Calculated properties

amorphous HfO₂ with 6.7 OH per 100 Å² of surface, reaction O-H* + Hf(NMe2)4 → O-Hf(NMe2)3* + HNMe2 (Hf(NMe2)4 = tetrakis(dimethylamido)hafnium) at a full inhibitor layer of pinacolborane (bound by HBpin + H* → BC6H12O2* + H2; 3.3 per nm²), 10 Pa gas pressure, 1.19 nm² cell
functional: transition-state theory on r²SCAN+rVV10
remark: not checked against measurements; from a constrained structure, not a true saddle; one patch of a glass that a learned potential made; with estimated vibrations
log10(ν / s⁻¹) of the reaction out of the adsorbed state at 250 °C: 9.9
log10(k/s⁻¹) from the adsorbed state at 250 °C: -50.9